Task: estimate the G₀W₀@HSE06 result for LaCu2O4 (lanthanum copper oxide) (space group C2/c, No. 15) (start: HSE06).
Answer: band gap by G0W0 from HSE06 2.16 eV, least direct gap within one spin by G0W0 from HSE06 2.16 eV, splitting of the conduction edge between the spins by G0W0 from HSE06 0.05 eV and splitting of the valence edge between the spins by G0W0 from HSE06 0.90 eV